Computed values

| compound | symmetry | system | functional | remark | result |
|---|---|---|---|---|---|
| (100)-oriented Ag1 Sr8 surface | I4/mmm | thickness t = 6.8 Å | r2SCAN | - | surface energy 0.33 J/m² |
| C3 Nb4 Ta1 V1 | P1 | - | r2SCAN | - | density of states within about 0.4 eV of the Fermi level 0.410 states/eV per atom |
| Au1 Co1 Ir2 La6 | R3 | lithium incorporated on the gold sublattice (Li_Au), site fraction 1/4 | BEEF-vdW | - | substitution energy 1.75 eV |
| Bi2Ti2O7 | C2/m | (110) surface, 16.7 Å film | PBEsol | - | electron affinity 3.65 eV |
| Fe6 Ga1 | R-3m | - | PBEsol | - | bulk modulus 163 GPa |
| WMoCu2Al8 | P312 | Ga substituting for Al (next to 6 Al, 3 Cu and 3 W), 1 in 24 | r2SCAN | - | substitution energy 0.28 eV |
| (11-20)-oriented In4 N1 P3 surface | P3m1 | thickness t = 8.0 Å | BEEF-vdW | - | electron affinity 4.63 eV |
| SnPt4S10 | C2/m | neutral S vacancy (site 1 of 5), 30-atom cell, from the pure elements | HSE06+D3(BJ) | doubtful: it includes the strain energy of another functional's geometry | formation energy 2.68 eV |
| (010)-oriented Al1 Nb1 O7 Sc2 surface | Cm | thickness t = 4.4 Å | r2SCAN | - | computed smallest direct gap 3.902 eV |
| ZrPtS3Te | P3m1 | neutral Te vacancy, 24-atom cell | HISS | - | computed widest gap near the Fermi level 0.399 eV; computed gap between filled and empty levels 0.399 eV |
| Hg3 Se2 Te1 | Pmm2 | aluminum incorporated on the mercury sublattice (Al_Hg) (site 4 of 4), site fraction 1/12 | r2SCAN | doubtful | substitution energy -1.11 eV |
| Al1 Mo4 W1 | P-1 | - | SevenNet-l3i5 (machine-learned potential) | - | volume 15.8 Å³ per atom |